{"formula": "Ge3Si13", "sg": "Cm", "case": "+1% uniaxial strain along [100]", "xc": "Tersoff (force field)", "E_strained − E_unstrained [meV per atom]": 1.050, "uniaxial stress σ (positive in tension) [GPa]": 1.634}